Within DFT-LDA, a two-dimensional structure of WSTe (space group No. 160) (N = 4 layers) (remark: doubtful) is found to have a work function φ of 3.22 eV.
Within DFT (PBE), a sheet of CdAsO3 is found to have a theoretical E_g of 0.94 eV.
Within DFT-LDA, a neutral Ni-on-Al antisite in NiAl (space group R-3m) (under +1.6% of biaxial strain in the (0001) plane ({111} on the underlying cubic axes), 32-atom cell, Al-rich) (remark: doubtful: it includes the strain energy of another functional's geometry) is found to have an energy of formation of 1.56 eV.
Within PET-OMAD-S (machine-learned potential), the (0 0 1) surface plane of Si2C (space group No. 227) (film 10.1 angstroms in thickness) is found to have a surface formation energy of 0.91 J m-2.